Formula; Case; Theory; Remark; Bader charge of that N [e]
O-site N dopant in a-InGaZnO4 (270 K/ps quench); charge 0, with N bonded to Ga at 1.88 Å, Zn at 2.06 Å, In at 2.14 Å, Zn at 2.15 Å; DFT-r2SCAN; a learned potential made the glass; -1.25